{"compound": "single Ta adatom on θ-TaN(0001), with a full layer of NH in the places of the next N", "system": "allowing chemical reaction with the surface", "method": "r2SCAN+rVV10", "remark": "this method missed its lab check; it reacts with the surface, and a lower structure may well be missing; the program warned about an electronic state; the slab's magnetism may be an artefact; an idealized termination", "binding energy against the free atom (positive if bound) [eV]": 8.74}
{"compound": "HfZrO4", "space_group": "Pc", "system": "Al on Zr's site next to interstitial H, polar orthorhombic phase, Hf and Zr in alternate (001) planes, charge 0, C1 symmetry, local vibrational mode: the 2nd highest of 2 found about its light atoms, a bend or wag of H across its bond to O", "method": "r²SCAN", "remark": "further local modes may be missing", "harmonic wavenumber [cm-1]": 1105, "harmonic wavenumber (D in place of the defect's H) [cm-1]": 814, "harmonic wavenumber (¹⁸O in place of ¹⁶O at an O 0.98 Å from the defect's H) [cm-1]": 1103}
{"compound": "bare Si(100), with buckled dimers (p(2×2))", "system": "Cl atom (in Cl2MoO; bonded to Mo; Cl-Mo 2.32 Å) of reacted MoOCl4 (split into Cl2MoO (on Si) and 2 × Cl (on Si)), coverage 0.85 per nm²", "method": "r2SCAN on r2SCAN+rVV10 geometries", "remark": "other products may be lower", "Bader charge of Cl (ground state) [e]": -0.54}
{"compound": "one Pt atom on free-standing pristine monolayer h-BN, at 6% biaxial tension", "method": "RPBE on r2SCAN+rVV10 geometries", "remark": "not checked against measurements", "barrier to pass through the sheet from where it lands [eV]": 3.96}
{"compound": "substitutional Al atom in the top layer of Mo(111)", "method": "r2SCAN+rVV10 on rescaled rev-vdW-DF2 geometries", "remark": "the same calculation in rev-vdW-DF2 missed its lab check on pure metals", "substitution energy (Al taken from solid Al, Mo returned to solid Mo) [eV]": -1.36, "segregation energy (from the like site 5.2 Å deep, negative if this site is favored) [eV]": -1.25}
{"compound": "titanium disilicide", "space_group": "Cmcm", "system": "fluorine interstitial, at 1 bar F₂, assuming no compound formation", "method": "RPBE on rescaled r2SCAN geometries", "remark": "not checked against measurements", "log10 of the solubility in F atoms per host atom (100 °C)": -14.9, "log10 of the solubility in F atoms per host atom (400 °C)": -10.2, "log10 of the solubility in F atoms per host atom (800 °C)": -7.9}
{"compound": "Al(CH₂CHCH₂)I₂/IrAl(110) with mixed Al/Ir termination", "method": "RPBE//rev-vdW-DF2", "remark": "the same calculation in rev-vdW-DF2 missed its lab check on binding energies", "harmonic free energy of adsorption at 10 Pa (200 °C) [eV]": -0.38, "harmonic free energy of adsorption at 10 Pa (300 °C) [eV]": -0.06, "harmonic free energy of adsorption at 10 Pa (400 °C) [eV]": 0.25}
{"compound": "α-cristobalite SiO₂(101) with 4.9 Q3 silanols (single Si-OH) per nm²", "system": "reaction Zr-O-H* + HfCl4 → Zr-O-HfCl3* + HCl (next cycle's ligand exchange; following O-H* + ZrCl4 → O-ZrCl3* + HCl and then O-ZrCl3* + H2O → O-ZrCl2(OH)* + HCl and then O-ZrCl2(OH)* + H2O → O-ZrCl(OH)2* + HCl and then O-ZrCl(OH)2* + H2O → O-Zr(OH)3* + HCl; the grafted Zr is bonded to one O and one OH of the surface), in-plane supercell area 1.63 nm²", "method": "transition-state theory on r2SCAN+rVV10", "remark": "this method missed its lab check on barriers; a lower path may exist; the products lie above the transition state", "log10 of the rate constant of crossing the barrier in s⁻¹ (from the adsorbed state, 100 °C)": -2.7, "log10 of the rate constant of crossing the barrier in s⁻¹ (from the adsorbed state, 200 °C)": 0.7, "log10 of the rate constant of crossing the barrier in s⁻¹ (from the adsorbed state, 300 °C)": 2.8, "log10 of the rate constant of crossing the barrier in s⁻¹ (from the adsorbed state, 400 °C)": 4.3}